Computed values

Formula; Space group; Case; Theory; Hydrostatic tensile stress (at 0.8% mean linear strain) [GPa]; Hydrostatic tensile stress (at 2% mean linear strain) [GPa]; Hydrostatic tensile stress (at 3% mean linear strain) [GPa]; Hydrostatic tensile stress (at 3.5% mean linear strain) [GPa]; Hydrostatic tensile stress (at 4% mean linear strain) [GPa]; Hydrostatic tensile stress (at 4.4% mean linear strain) [GPa]
GeTe; #160; polar rhombohedral structure, in hydrostatic tension; r²SCAN; 0.59; 1.26; 1.55; 1.64; 1.67; 1.70